Al6Ir2CoNbTi2 in No. 38
functional: DFT (LDA)
remark: doubtful: it includes the strain energy of another functional's geometry
ΔH_mix relative to Ti3CoIr2Al6 (Cmmm) and Nb3CoIr2Al6 (Cmmm): -12.81 meV per atom